Crystal, Symmetry, Case, Functional, Remark, Result
RuNiCuAl2, I4mm, "(110)-oriented surface, 8.4 Å thick film", hybrid DFT (HSE06), -, calculated VBM–CBM gap 0.00 eV
TaPdZn2, P4/mmm, "(110)-oriented surface, 8.1 Å thick film", DFT (r2SCAN), -, surface energy γ 1.85 J/m^2
Y2Al3Si2, C2/m, "(100)-oriented surface, 5.0 Å thick film", hybrid DFT (HSE06), doubtful: it includes the strain energy of another functional's geometry, surface energy γ 1.26 J/m^2
Nb2WSe4S2, Cm, -, rVV10, doubtful: the cell and its end members may not have kept one structure, mixing energy relative to Nb2WSe6 and Nb2WS6 in the C2/m structure -7.745 meV/atom
Fe2IrRh6, C2/m, "(100)-oriented surface, 12.4 Å thick film", DFT (PBEsol), -, magnetic moment per atom 0.64 μ_B/atom
Cd3Hg3S4Se2, P3m1, "neutral Se vacancy (next to 4 Hg), 36-atom simulation cell, with respect to the elemental phases", DFT (r2SCAN), -, energy of formation 1.59 eV
Lu5Si3O, Fmmm, "neutral Lu vacancy (17-fold site), 36-atom cell, from the pure elements", MACE-MPA-0 (machine-learned potential), -, energy of formation 2.57 eV
Cu2GeS3, Cmc2_1, "(110)-oriented surface, 11.1 Å thick film", hybrid DFT (HSE06), -, E_vac − E_VBM 5.91 eV